Within HISS, interstitial hydrogen near the interface between amorphous ZrO₂ and the underlying amorphous Al₂O₃ (depth of 1.7 Å in amorphous Al₂O₃ from interface 1, 1 O neighbor(s) in charge state +1, 1 Al neighbor(s) in charge state -1) (remark: one site in one model; the same calculation in HSE06 missed its lab check) is found to have a (+1/-1) charge transition level above the a-ZrO₂ VBM of 4.39 eV.